r2SCAN predicts that CaC4O4 (I41/amd) (-0.8% uniaxial strain along [100]) (remark: doubtful) has a m_h* (harmonic average over directions) of 3.077 mₑ.
LDA predicts that CH7P7O4 (Pc) (remark: doubtful) has a m_h* (harmonic average over directions) of 1.469 mₑ.
r2SCAN gives Mg2GeO4 (Imma) (remark: doubtful) a m_h* (harmonic average over directions) of 2.424 mₑ.
HSE06+D3 gives C4Cl3CoO4Pb (R3) (remark: doubtful) a m_h* (harmonic average over directions) of 4.418 mₑ.
LDA predicts that Ba2ZnHgO4 (P2/m) (remark: doubtful) has a m_h* (harmonic average over directions) of 1.233 mₑ.
LDA predicts that rhombohedral Ba2BiSbO6 (remark: doubtful) has a m_h* (harmonic average over directions) of 0.964 mₑ.
r2SCAN predicts that Lu5CuSe6S2 (R3m) (remark: doubtful) has a m_h* (harmonic average over directions) of 1.021 mₑ.
r2SCAN gives KLiSn4I10 (I422) a m_h* (harmonic average over directions) of 2.333 mₑ.
PBEsol gives LaYO2Te (I4mm) a m_h* (harmonic average over directions) of 0.457 mₑ, a G_H of 35.97 GPa, a VRH Young's modulus of 93.77 GPa, an elastic stiffness c11 of 172.3 GPa and an elastic stiffness c12 of 43.56 GPa.
mBJ predicts that anticotunnite dilithium oxide (remark: doubtful) has a m_h* (harmonic average over directions) of 1.905 mₑ.
PBEsol predicts that La4SnPbO10 (P2/m) (uniaxial strain ε = +3% along [010]) has a m_h* (harmonic average over directions) of 1.815 mₑ, a strain energy E_s of 8.107 meV per atom and a uniaxial tensile stress (negative in compression) of 6.313 GPa.
LDA gives MgSn2O3 (C2/m) (-3% biaxial strain parallel to (001), zero out-of-plane strain) a m_h* (harmonic average over directions) of 0.884 mₑ.
r2SCAN predicts that Hg2Zn4SSe5 (Cm) has a m_h* (harmonic average over directions) of 0.217 mₑ.
WC gives ScGe3O6H3 (R3m) (remark: doubtful) a m_h* (harmonic average over directions) of 3.863 mₑ.
r2SCAN+D3(BJ) predicts that Kr (krypton) (P63/mmc) (pressurized to 1.5 GPa) has a m_h* (harmonic average over directions) of 1.572 mₑ.
PBEsol gives Mg3HgZn4Te8 (P3m1) a m_h* (harmonic average over directions) of 0.248 mₑ.
MS2 predicts that GeH2Cl2 (C2/m) (remark: doubtful) has a m_h* (harmonic average over directions) of 3.593 mₑ.
r2SCAN gives Pb3SnS2Se2 (Pmm2) (remark: doubtful: the gap is so narrow that the bands may be inverted) a m_h* (harmonic average over directions) of 0.099 mₑ.
rev-vdW-DF2 predicts that Ge2ZrF8 (C2/m) (uniaxial strain ε = +1% along [010]) has a m_h* (harmonic average over directions) of 1.493 mₑ, a strain energy E_s of 0.443 meV per atom and a uniaxial tensile stress (negative in compression) of 1.040 GPa.
revTPSS gives InGaMgO4 (R3m) (-1.6% biaxial strain in the (0001) plane) (remark: doubtful) a m_h* (harmonic average over directions) of 2.635 mₑ.
r2SCAN predicts that SbGaCl6 (R-3) (remark: doubtful: two programs disagree under PBEsol) has a m_h* (harmonic average over directions) of 1.507 mₑ.
r2SCAN predicts that ordered Mg0.5Zn0.5O (C2/m) ((001) biaxial strain, ε = -3%) (remark: doubtful) has a m_h* (harmonic average over directions) of 1.110 mₑ.
LDA predicts that GeBr3 (R-3) (same cell size and shape as GeI3) (remark: doubtful) has a m_h* (harmonic average over directions) of 1.841 mₑ.
LDA predicts that Si2H12B2N2 (P21/c) has a m_h* (harmonic average over directions) of 2.439 mₑ.
GLLB-SC predicts that Cu3AgTiTe4 (I222) ((001) biaxial strain, ε = -1.6%) has a m_h* (harmonic average over directions) of 0.846 mₑ.
PBEsol gives Al8PAs3Sb4 (C2) (uniaxial strain ε = +1.5% along [010]) a m_h* (harmonic average over directions) of 0.215 mₑ.
r2SCAN+rVV10 gives C10H10Cl2HgN6O2 (P-1) (pressurized to 4.5 GPa) a m_h* (harmonic average over directions) of 1.356 mₑ.
PBEsol gives CaBiSbB2O7 (R3) (remark: doubtful) a m_h* (harmonic average over directions) of 3.006 mₑ.
PBEsol predicts that SrPbSn2O6 (I-42m) has a m_h* (harmonic average over directions) of 1.342 mₑ and a median of the optical transition energies of 6.673 eV.
r2SCAN predicts that Cd2CrAl3O8 (R-3m) (remark: doubtful) has a m_h* (harmonic average over directions) of 8.281 mₑ.
r2SCAN+SOC gives KHgTlCl6 (P312) (remark: doubtful) a m_h* (harmonic average over directions) of 3.439 mₑ.
r2SCAN gives BaZrO3 (barium zirconium oxide) (I4/mcm) (+4.5% shear deformation between [100] and [001]) (remark: doubtful) a m_h* (harmonic average over directions) of 1.649 mₑ.